First-principles data

1. Cd2OTe in I-42d, tetragonal: HSE06 hybrid DFT calculated energy band gap 0.5 eV
2. ordered MoAs0.5P0.5 in Pmm2, orthorhombic, 1 + 1 superlattice: OFR2 calculated energy band gap 0.0 eV